1. LaScVAsO8 (I-4m2): DFT (PBEsol) mean electron mass 1.85 electron masses
2. CaHgBr2 (calcium mercury bromide) (R-3m): r²SCAN+SOC mean electron mass 0.54 electron masses
3. Cd2SeS (Pmc21): r2SCAN meta-GGA mean electron mass 0.12 electron masses
4. LiSbO2 (P4/nmm): HSE06 hybrid DFT mean electron mass 0.27 electron masses